HSE06 run on an In vacancy near the interface of HfO2 on In-terminated InAs(001), 6.7 Å into the InAs from interface 2, the lower cation-terminated (001) face of InAs against HfO2, at a site bonded to 4 As (remark: one site in one model; one charge is only metastable; the defect moves or rebonds away from this site; a broken-symmetry spin state; this method missed its lab check) finished: 0/-1 trap level above the InAs valence band edge = 0.73 eV, depth of the (0/-1) level below the InAs conduction band minimum = -0.49 eV, 0/-1 trap level above the valence band edge of amorphous HfO2 = 2.81 eV, E_C − E_t (0/-1, a-HfO2) = 2.74 eV
HSE06 run on As vacancy near the Al2O3/In-terminated InAs(001) interface, 8.2 Å into the InAs from interface 2, the lower cation-terminated (001) face of InAs against Al2O3, at a site bonded to 4 In (remark: one site in one model; one charge is only metastable; includes a wider rearrangement of the stack; a charge may be bound only by the small cell; this method missed its lab check) finished: -2/-3 trap level above the InAs valence band edge = 1.27 eV, depth of the (-2/-3) level below the InAs conduction band minimum = -1.02 eV, -2/-3 trap level above the valence band edge of amorphous Al2O3 = 3.06 eV, E_C − E_t (-2/-3, a-Al2O3) = 2.37 eV